Within MACE-MPA-0 (machine-learned potential), LaIrAsO (P4/nmm, no. 129) is found to have a minimum optical phonon frequency ω_min at the Γ point (imaginary modes negative) of 53.45 1/cm.
Within DFT-PBEsol, Cd₃ZnS₂Te₂ (Pmm2, no. 25) is found to have a minimum optical phonon frequency ω_min at the Γ point (imaginary modes negative) of 29.81 1/cm.